Calculated properties

| Compound | Functional | Remark | Thermochemical threshold energy at 0 K [eV] |
|---|---|---|---|
| the gas-phase ion-pair formation e⁻ + AlHI → AlI⁺ + H⁻ + e⁻ | ωB97M-V//ωB97X-D3(BJ) | not checked against measurements | 9.42 |